When the (100) surface of PtCo₂W (#119) (film thickness 3.7 Å) is calculated with HSE06 (remark: doubtful: it includes the strain energy of another functional's geometry), the γ_surf is 2.28 J m⁻².
When the (110) surface of ScNbRuRh (F-43m) (13.4 Å film) is calculated with r²SCAN-L (remark: doubtful: it includes the strain energy of another functional's geometry), the γ_surf is 1.67 J m⁻².
We ran TM on the (111) surface of PtTl₂Cl₆ (#225) (film thickness 22.4 Å) (remark: doubtful: it includes the strain energy of another functional's geometry) and found that its γ_surf is 0.11 J m⁻².
When the (101̄0) surface of ZnMn₂C (#194) (film thickness 4.9 Å) is calculated with MACE-MPA-0 (machine-learned potential), the γ_surf is 2.13 J m⁻².